Simulation summary

| formula | space group | functional | E_f [eV atom⁻¹] |
|---|---|---|---|
| ordered Zr0.5Ti0.5N | R-3m, No. 166 | RPA@r²SCAN | -1.76 |